monoclinic HfO2 in P21/c, interstitial H next to interstitial H, net spin 0 μB at charge 0 and 1 μB at charge -1 / HISS (remark: one charge is never the lowest (negative U); one vibration describes it poorly; such values missed their lab check) / dimensionless Huang–Rhys coupling constant S for the defect relaxing in charge state 0 from its charge -1 geometry: 20 / ħω_eff, charge state q = 0, along the 0/-1 configuration coordinate: 85 meV / ħω_eff, charge state q = -1, along the 0/-1 configuration coordinate: 68 meV
alpha-quartz silica, substitutional niobium impurity at the silicon site, net spin 2 μB at charge -1 and 1 μB at charge -2 / HSE06 (remark: a lower electronic state was found; one vibration describes it poorly; from an extrapolated curve; such values missed their lab check) / dimensionless Huang–Rhys coupling constant S for the defect relaxing in charge state -2 from its charge -1 geometry: 68
silicon-I, substitutional tantalum, net spin 0 μB at charge +1 and 1 μB at charge 0 / r²SCAN (remark: one vibration describes it poorly; such values missed their lab check) / dimensionless Huang–Rhys coupling constant S for the defect relaxing in charge state +1 from its charge 0 geometry: 8.8 / ħω_eff, charge state q = +1, along the +1/0 configuration coordinate: 12 meV / dimensionless Huang–Rhys coupling constant S for the defect relaxing in charge state 0 from its charge +1 geometry: 41 / ħω_eff, charge state q = 0, along the +1/0 configuration coordinate: 11 meV / emission linewidth at 0 K for electron capture by the +1 charge state: 0.03 eV